DFT results

Sn6Ge2TeSe7 (space group I4/mmm, #139)
functional: PET-OMAD-S (machine-learned potential)
remark: doubtful: the cell and its end members may not have kept one structure
mixing energy relative to Sn3GeTe4 and Sn3GeSe4 in the P4/mmm structure: -0.875 meV atom⁻¹

Sn6Ge2Te5Se3 (space group Immm)
functional: hybrid DFT (HSE06)
remark: doubtful: it includes the strain energy of another functional's geometry
mixing energy relative to Sn3GeTe4 and Sn3GeSe4 in the P4/mmm structure: 4.404 meV atom⁻¹

Sn6Ge2Te3Se5 (space group I4/mmm, #139)
functional: SG4
remark: doubtful: the cell and its end members may not have kept one structure
mixing energy relative to Sn3GeTe4 and Sn3GeSe4 in the P4/mmm structure: 11.35 meV atom⁻¹